Calculated properties

GAM predicts that a Br dopant on an O site in copper oxide CuO in P42/mmc (on 1 of 16 sublattice sites) (remark: doubtful: a missing or small moment may come from starting with too little spin, or none) has a substitution energy of 1.93 eV.

hybrid DFT (HSE06) gives a Ni dopant on a Co site in zirconium cobalt boride Zr2Co6B in Fm-3m (on 1 of 24 sublattice sites) (remark: doubtful: the cells may differ in a second way, such as a distortion that only some of them made, so their differences needn't come from the stated change) a substitution energy of -0.90 eV.

OFR2 gives an Au dopant on an Ag site in lanthanum silver oxide LaAgO in P4/nmm (on 1 of 8 sublattice sites) (remark: doubtful: it includes the strain energy of another functional's geometry) a substitution energy of -0.81 eV.

SevenNet-l3i5 (machine-learned potential) gives a Ta dopant on an In site in Pd-In compound PdIn in Pm-3m (on 1 of 16 sublattice sites) a substitution energy of 1.02 eV.

DFT (PBEsol) gives a Ru dopant on a Fe site in Mn-Fe-Co compound MnFeCo2 in P4/mmm (on 1 of 8 sublattice sites) a substitution energy of 0.96 eV.

DFT (LDA) predicts that a Zn dopant on a Si site in calcium nickel silicide CaNi3Si2 in P6/mmm (on 1 of 12 sublattice sites) (remark: doubtful: it includes the strain energy of another functional's geometry) has a substitution energy of 0.74 eV.

optB86b-vdW gives As substituting for Se in a sheet of Th2S2SeH2 (1 in 4) (remark: doubtful: it includes the strain energy of another functional's geometry) a substitution energy of 2.58 eV.

SG4 gives In substituting for Pt (site 3 of 5) in Pt5S4Se5Te in P3m1 (1 in 15) (remark: doubtful: it includes the strain energy of another functional's geometry) a substitution energy of 0.08 eV.

DFT (r2SCAN) predicts that an Al dopant on a Cd site (3-fold site) in cadmium thallium antimonide Cd3Tl2Sb3 in P-1 (on 1 of 12 sublattice sites) has a substitution energy of 0.55 eV.

DFT (LDA) predicts that a Ti dopant on a Sn site (site 1 of 2) in tin sulfide SnS2 in R-3m (on 1 of 12 sublattice sites) has a substitution energy of -2.23 eV.

DFT (r2SCAN) gives an Au dopant on a Pd site (12-fold site) in palladium tin phosphide Pd7SnP2 in Fmmm (on 1 of 21 sublattice sites) a substitution energy of 0.89 eV.

vdW-DF2 predicts that a Lu dopant on a Nb site in fergusonite NbLaO4 (on 1 of 4 sublattice sites) (remark: doubtful: it includes the strain energy of another functional's geometry) has a substitution energy of 3.53 eV.

DFT (LDA) gives a Bi dopant on a Mo site (site 3 of 3) in tantalum molybdenum selenide TaMo3Se8 in Pm (on 1 of 6 sublattice sites) (remark: doubtful: it includes the strain energy of another functional's geometry) a substitution energy of 4.21 eV.

hybrid DFT (HSE06) gives Au substituting for Mo in gamma-MoC in P-6m2 (1 in 18) a substitution energy of 5.65 eV.

DFT (r2SCAN) gives Cl substituting for N (next to 3 Mo and 3 V) in V3Mo5N8 in P-3m1 (1 in 16) (remark: doubtful) a substitution energy of 2.65 eV.

r2SCAN+SOC predicts that an Ag dopant on a Ru site in Ru-Al compound RuAl2 in Fddd (on 1 of 8 sublattice sites) has a substitution energy of 3.52 eV.